DFT-r2SCAN gives Li2ZnTi3O8 [P213] (-0.8% biaxial strain in the (001) plane) a density of 4.038 g/cm³, a mean distance to the nearest neighbour of 1.914 Å, a shortest distance from Ti to its first shell of neighbours of 1.855 Å, a longest distance from Ti to its first shell of neighbours of 2.081 Å and a strain normal to the (001) plane of 0.856 %. In the lab, unstrained Li2ZnTi3O8 (ordered spinel, P4332) shows a density of 3.97 g/cm³ (X-ray density). DFT-PBEsol gives Fe3N2 [I4/mmm, No. 139] a density of 7.402 g/cm³, a mean distance to the nearest neighbour of 1.895 Å, a lattice constant a of 2.763 Å, a lattice constant c of 11.49 Å and a mean distance from the Fe site to its first shell of neighbours of 1.952 Å. r2SCAN+rVV10 gives Ge2Bi2S5 [P3m1, No. 156] (P3m1 order with 43% unlike pairs) a density of 5.693 g/cm³ and a mean distance to the nearest neighbour of 2.665 Å. DFT-r2SCAN predicts that In3AlN2As2 [P3m1] has a density of 5.714 g/cm³, a mean distance to the nearest neighbour of 2.300 Å, a lattice constant a of 3.790 Å, a lattice constant c of 12.83 Å and a mean distance from the N site to its 4 nearest neighbours of 2.223 Å. DFT-PBEsol gives VPbO2 [R-3m, No. 166] a density of 8.473 g/cm³, a mean distance to the nearest neighbour of 2.139 Å, a lattice constant a of 3.086 Å, a lattice constant c of 20.68 Å and a mean distance from the Pb site to its 2 nearest neighbours of 2.490 Å. HSE06+D3 predicts that C9H11NS3 [P1, No. 1] has a density of 1.375 g/cm³, a mean distance to the nearest neighbour of 1.191 Å, a lattice constant a of 5.110 Å, a lattice constant b of 7.036 Å, a lattice constant c of 8.032 Å and a mean distance from the S site to its first shell of neighbours of 1.629 Å. DFT-PBEsol predicts that BaMoH6 [R-3m, No. 166] has a density of 4.722 g/cm³, a mean distance to the nearest neighbour of 1.922 Å, a lattice constant a of 5.572 Å, a lattice constant c of 9.389 Å and a mean distance from the H site to its first shell of neighbours of 1.826 Å. DFT-r2SCAN gives Sr2PtAuZn12 [I4/mmm] a density of 7.320 g/cm³, a mean distance to the nearest neighbour of 2.645 Å, a lattice constant a of 6.238 Å, a lattice constant c of 15.77 Å and a mean distance from the Zn site to its first shell of neighbours of 2.776 Å. DFT-r2SCAN gives Ca3CoO6 [Fm-3m, No. 225] a density of 3.684 g/cm³, a mean distance to the nearest neighbour of 2.037 Å, a lattice constant a of 7.916 Å and a mean distance from the Co site to its 6 nearest neighbours of 1.800 Å. DFT-r2SCAN predicts that Co2TiSi2 [I4/mmm, No. 139] has a density of 5.865 g/cm³, a mean distance to the nearest neighbour of 2.321 Å, a lattice constant a of 3.628 Å, a lattice constant c of 9.545 Å and a mean distance from the Ti site to its 16 nearest neighbours of 2.903 Å. DFT-PBEsol gives YNiS3 [Pnma, No. 62] a density of 4.812 g/cm³, a mean distance to the nearest neighbour of 2.384 Å, a lattice constant a of 6.870 Å, a lattice constant b of 8.851 Å, a lattice constant c of 5.534 Å and a mean distance from the S site to its 2 nearest neighbours of 2.312 Å. DFT-PBEsol gives Mn2Pt3Pd3 [P1, No. 1] a density of 14.69 g/cm³, a mean distance to the nearest neighbour of 2.608 Å, a lattice constant a of 2.739 Å, a lattice constant b of 4.774 Å, a lattice constant c of 8.917 Å and a mean distance from the Pd site to its 12 nearest neighbours of 2.728 Å. HSE06+D3 predicts that C7H5BrO2 [P21] has a density of 1.968 g/cm³, a mean distance to the nearest neighbour of 1.184 Å, a lattice constant a of 4.030 Å, a lattice constant b of 6.039 Å, a lattice constant c of 13.96 Å and a β of the conventional cell of 92.96 °. DFT-PBEsol predicts that LaBiAl2O6 [P-3m1] has a density of 6.310 g/cm³, a mean distance to the nearest neighbour of 1.962 Å, a lattice constant a of 3.615 Å, a lattice constant c of 11.57 Å and a mean distance from the Bi site to its 6 nearest neighbours of 2.363 Å. DFT-PBEsol predicts that Fe3Co3Mn2 [Fmmm, No. 69] (remark: doubtful) has a density of 9.071 g/cm³, a mean distance to the nearest neighbour of 2.437 Å, a lattice constant a of 6.846 Å, a lattice constant b of 6.937 Å, a lattice constant c of 7.004 Å and a mean distance from the Mn site to its 12 nearest neighbours of 2.450 Å. DFT-r2SCAN predicts that AgGaTe2 [Ima2, No. 46] has a density of 5.793 g/cm³, a mean distance to the nearest neighbour of 2.653 Å, a lattice constant a of 8.916 Å, a lattice constant b of 8.916 Å and a lattice constant c of 12.48 Å. Measurements on AgGaTe2 (chalcopyrite, I-42d) find a density of 6.08 g/cm³ (298 K). DFT-PBEsol predicts that AlAsS4 [I-4] has a density of 2.731 g/cm³, a mean distance to the nearest neighbour of 2.203 Å, a lattice constant a of 5.618 Å, a lattice constant c of 8.868 Å and a mean distance from the Al site to its 4 nearest neighbours of 2.268 Å. DFT-PBEsol predicts that VGa12 [Im-3] has a density of 6.880 g/cm³, a mean distance to the nearest neighbour of 2.720 Å, a lattice constant a of 7.539 Å and a mean distance from the Ga site to its 11 nearest neighbours of 2.815 Å. DFT-r2SCAN predicts that GePb6C6Sn [R3m, No. 160] has a density of 8.826 g/cm³, a mean distance to the nearest neighbour of 2.294 Å, a lattice constant a of 3.668 Å, a lattice constant c of 72.98 Å and a mean distance from the Pb site to its first shell of neighbours of 2.282 Å. DFT-r2SCAN gives A15 Mo3Si [Pm-3n] (+1.5% biaxial strain in the (001) plane) a density of 8.784 g/cm³, a mean distance to the nearest neighbour of 2.525 Å, a shortest distance from Si to its first shell of neighbours of 2.722 Å, a longest distance from Si to its first shell of neighbours of 2.776 Å and a strain normal to the (001) plane of -0.848 %. When unstrained Mo3Si (cubic, Pm-3n) is measured, the density is 8.97 g/cm³ (theoretical density). DFT-HSE06 predicts that HgAt2 [I-42d] has a density of 7.115 g/cm³, a mean distance to the nearest neighbour of 2.915 Å, a lattice constant a of 6.767 Å, a lattice constant c of 12.65 Å and a mean distance from the Hg site to its 4 nearest neighbours of 2.915 Å. DFT-r2SCAN predicts that MoPd3Si5 [P3m1, No. 156] has a density of 6.347 g/cm³, a mean distance to the nearest neighbour of 2.452 Å, a lattice constant a of 3.902 Å, a lattice constant c of 11.02 Å and a mean distance from the Pd site to its 8 nearest neighbours of 2.534 Å. DFT-r2SCAN gives PbSnCdTe3 [Imm2, No. 44] a density of 7.142 g/cm³, a mean distance to the nearest neighbour of 3.084 Å, a lattice constant a of 4.477 Å, a lattice constant b of 6.393 Å, a lattice constant c of 13.34 Å and a mean distance from the Cd site to its 6 nearest neighbours of 3.101 Å. DFT-r2SCAN gives In4Al2Sb3As3 [P-4m2, No. 115] a density of 5.131 g/cm³, a mean distance to the nearest neighbour of 2.644 Å, a lattice constant a of 4.378 Å, a lattice constant c of 18.63 Å and a mean distance from the Al site to its 4 nearest neighbours of 2.607 Å.